AuAlS2 (space group R-3m) (+1% (0001) biaxial strain) was studied in DFT-r2SCAN, where its out-of-plane strain normal to (0001) equals -0.294 %.
Within DFT (LDA), MgHgSn2As3P (space group P1) (+2.25% biaxial strain in the (001) plane) is found to have a volume of 27 A^3/atom.
Mg2Sn2P3As (space group C2) was studied in PET-MAD-S 1.6 (machine-learned potential) (remark: without LO-TO splitting), where its highest optical phonon frequency at Γ equals 348 cm^-1.
Na2CdHfSe2Te2 (space group Fmm2) was studied in DFT-PBEsol (remark: doubtful), where its low-frequency dielectric constant equals 9.
Within PET-OMat-S (machine-learned potential), FeGa2Te4 (space group P-42m) (remark: not the ground state; without LO-TO splitting) is found to have a highest optical phonon frequency at Γ of 207 cm^-1.
Within DFT-PBEsol, PbZn4SeTe4 (space group R3m) is found to have a hole eff. mass (directional harmonic avg.) of 0.319 m₀.
HgZn4Te5 (space group I-4m2) (under 2 GPa) was studied in TM (remark: doubtful: the cell isn't fully relaxed), where its volume equals 28 A^3/atom.
Hf4CB3 (space group Pm-3m) was studied in MS0, where its formation energy equals -0.5 eV atom⁻¹.